First-principles data

Crystal & Space group & Case & Method & Remark & Result & measured \\
\hline
In$_{3}$MnF$_{6}$ & P4/mnc, #128 & - & PBE+U & - & volume 17.4 Å³ per atom & - \\
YScAlN$_{3}$ & P3m1, #156 & - & MACE-MPA-0 (machine-learned potential) & - & shear modulus (Hill average) 107.6 GPa; Young's modulus (Hill average) 269.5 GPa; elastic constant C11 333.6 GPa; elastic constant C12 127.0 GPa; elastic constant C13 81.45 GPa; elastic constant C33 382.5 GPa & - \\
Ba2BiSbO6 & R-3 & - & DFT-PBE & doubtful: the cell is unstable against strain in DFT & Young's modulus (Hill average) 121.5 GPa & - \\
CuAu-ordered InGaP$_{2}$ & - & - & WC & - & elastic constant C33 109.2 GPa; elastic constant C44 49.77 GPa; Poisson's ratio (Hill average) 0.271; Vickers hardness (empirical estimate) 5.871 GPa; longitudinal speed of sound in a polycrystal 5.285 km/s; transverse speed of sound in a polycrystal 2.964 km/s & - \\
LuAlO$_{3}$ & R32, #155 & - & DFT (LDA) & without LO-TO splitting & highest zone-center phonon 711 cm⁻¹ & - \\
HfZr$_{5}$N$_{6}$ & P$\bar{6}$m2, #187 & +1% (10$\bar{1}$0) biaxial strain & DFT (r2SCAN) & - & lattice constant c 16.61 Å; density 8.181 g/cm³; mean distance to the nearest neighbour 2.283 Å; shortest distance from Zr to its first shell of neighbours 2.288 Å; longest distance from Zr to its first shell of neighbours 2.323 Å; strain normal to the (10-10) plane -0.520 % & - \\
EuH$_{2}$ & Fm$\bar{3}$m, #225 & - & DFT (r2SCAN) & doubtful: it includes the strain energy of another functional's geometry & energy relative to the Pnma structure 24.21 meV/atom & - \\
Al$_{4}$Te$_{2}$SeS & P3m1, #156 & uniaxial [1$\bar{1}$00] strain of +2% & GLLB-SC & - & hole mass (harmonic mean over directions) 0.395 m_e & - \\
CoFe & Amm2 & -2.4% biaxial strain in the (100) plane & DFT-PBEsol & - & lattice constant a 4.029 Å; lattice constant b 2.718 Å; lattice constant c 11.56 Å; density 9.032 g/cm³; mean distance to the nearest neighbour 2.348 Å; shortest distance from Co to its first shell of neighbours 2.342 Å & unstrained CoFe (wairauite, Pm-3m): density = 8.2 g/cm³ \\
InGa$_{2}$Bi$_{3}$ & P3m1, #156 & +1.6% (0001) biaxial strain & DFT-PBE & - & volume 36.3 Å³ per atom & - \\
GeHf$_{2}$N$_{4}$ & Pm, #6 & - & PET-OMat-S+D3(BJ) (machine-learned potential) & - & volume 14.8 Å³ per atom & - \\
B3P2As & Imm2 & - & PBEsol+D3(BJ) & - & calculated band gap 1.03 eV & - \\
AlBN2 & R3m & - & DFT-PBEsol & - & volume 8.2 Å³ per atom & - \\
InAlAs$_{2}$ & P$\bar{6}$m2, #187 & - & TPSS & doubtful: it includes the strain energy of another functional's geometry & formation energy -0.03 eV per atom & - \\
In$_{4}$GaAlAs$_{6}$ & P3m1, #156 & - & PET-OMAD-S (machine-learned potential) & - & formation energy -0.23 eV per atom & - \\
HfSnSi$_{2}$O$_{8}$ & I$\bar{4}$m2, #119 & - & SevenNet-0 (machine-learned potential) & without LO-TO splitting & highest zone-center phonon 967 cm⁻¹ & - \\
Mg2STe & R3m & - & AM05 & - & volume 27.9 Å³ per atom & - \\
B$_{3}$PAs$_{2}$ & Imm2, #44 & - & GLLB-SC & doubtful & electron effective mass 0.30 electron masses & - \\
AuGe$_{2}$ & Fm$\bar{3}$m, #225 & - & SevenNet-0 (machine-learned potential) & - & volume 21.4 Å³ per atom & - \\
cubic double perovskite Sr2MnWO6 & Fm-3m & - & AM05 & doubtful: it includes the strain energy of another functional's geometry & formation energy -2.52 eV per atom & - \\
YSc$_{3}$AlN$_{5}$ & Cm, #8 & +1% (010) biaxial strain & DFT-PBEsol & doubtful & longest distance from N to its first shell of neighbours 2.486 Å & - \\
In5P4As & R3m & - & GFN1-xTB (tight binding) & without LO-TO splitting & highest zone-center phonon 349 cm⁻¹ & - \\
Nb$_{2}$TiVSi$_{4}$ & Pmm2, #25 & uniaxial [100] strain of +1.2% & MACE-MPA-0 (machine-learned potential) & doubtful: it relaxed to a cell whose proportions differ from the given one's by over 8% & energy relative to the unstrained cell 0.400 meV/atom; uniaxial stress, positive in tension 0.755 GPa & - \\
Ta$_{3}$CN$_{2}$ & Cm, #8 & - & DFT (LDA) & doubtful: it includes the strain energy of another functional's geometry & energy relative to the Amm2 order 0.175 meV/atom & - \\
PbSrTi2O6 & P4/mmm & at 10 GPa & hybrid DFT (HSE06) & - & calculated smallest direct gap 2.710 eV & - \\
rocksalt SnSb & Fm$\bar{3}$m, #225 & uniaxial [001] strain of -1% & DFT (LDA) & - & lowest optical phonon at the zone centre (negative if imaginary) 80.98 cm⁻¹ & - \\
Ga4AlIn3P8 & R3m & - & MACE-MPA-0 (machine-learned potential) & - & volume 23.1 Å³ per atom & - \\
LaLuO$_{3}$ & C2/m, #12 & - & DFT-PBEsol & - & volume 14.4 Å³ per atom & - \\
AuAlSe2 & Pmn21 & -1.2% uniaxial strain along [100] & PBE+D3(BJ) & - & volume 23.3 Å³ per atom & - \\
Ti$_{2}$ZrMoC$_{4}$ & C2/m, #12 & +2.25% (001) biaxial strain & DFT-PBEsol & - & density of states within about 0.2 eV of the Fermi level 0.349 states/eV per atom; energy relative to the unstrained cell 18.38 meV/atom; mean in-plane stress, positive in tension 12.57 GPa & - \\
NbMoS3Se & P3m1 & +1% uniaxial strain along [1-100] & DFT-PBE & - & calculated band gap 0.00 eV & - \\
Si & - & nanosheet & revPBE+D3(BJ) & - & calculated band gap 0.00 eV & - \\